SrZn2F6 (P-31m, no. 162) by SevenNet-0 (machine-learned potential) => elastic modulus C44 34.26 GPa, Poisson's ratio (Voigt–Reuss–Hill average) 0.344, v_L (polycrystal) 4.988 km/s, transverse sound velocity v_t of the polycrystalline aggregate 2.432 km/s, Debye temperature (elastic) 331.6 K
Sc6Ge2PTe3 (C2/m, no. 12) by PET-OMAD-S (machine-learned potential) (remark: without LO-TO splitting) => maximum zone-center phonon frequency (no LO-TO splitting) 297 cm^-1